crystal & space group & theory & result & measured \\
\hline
CaGeSeO₆ & P312, #149 & r2SCAN meta-GGA & elastic stiffness constant C11 309 GPa; elastic stiffness constant C12 123 GPa; elastic stiffness constant C13 58.9 GPa; elastic stiffness constant C33 153 GPa; elastic stiffness constant C44 52.6 GPa; elastic stiffness constant C15 -20.9 GPa & - \\
K₃Fe(PO₄)₂ & P3̄m1, #164 & r2SCAN+U shifted to the HSE06 gap & long-wavelength limit of the optical refractive index n∞ 1.71; high-frequency dielectric constant 2.93; 589 nm refractive index 1.76; optical anisotropy Δn in the long-wavelength limit 0.010; Δn(589 nm) 0.009; Abbe number 17 & - \\
Y₂PtZn & Fm3̄m, #225 & r2SCAN meta-GGA & real part of the dielectric function at 633 nm -3.7; ε2 at 633 nm 7.1 & - \\
Zr₆P₅ & C2/m, #12 & r2SCAN meta-GGA & ΔHf -1.4 eV atom⁻¹ & - \\
β-GeS₂ & - & HSE06 hybrid DFT & calculated lowest direct bandgap 3.47 eV; calculated Eg^SOC 3.46 eV & GeS2 (amorphous, glass): optical gap 3.2 eV (approximate) \\
CaAg3In2 & Cmcm & r2SCAN meta-GGA & energy width ΔE of the hyperbolic window 0.00 eV; avg. Im ε_inter for λ from 800 to 2500 nm 45 & - \\
schafarzikite-type MgSb₂O₄ & - & r2SCAN meta-GGA & 5s orbital population per Sb atom (occupied states) 1.5; centroid of the occupied Sb 5s PDOS (E_VBM = 0) -6.16 eV; 5p orbital population per Sb atom (occupied states) 1.6; centroid of the occupied Sb 5p PDOS (E_VBM = 0) -3.50 eV; 2p orbital population per O atom (occupied states) 5.1; centroid of the occupied O 2p PDOS (E_VBM = 0) -3.01 eV & - \\
Y₃CrS₆ & Pnnm, #58 & r2SCAN meta-GGA & effective density of states at the valence band edge at 300 K 1.4e+19 cm^-3; energy separation to the next valence band of the same spin 0.00 eV; splitting between the highest spin-up and highest spin-down valence states 0.03 eV & - \\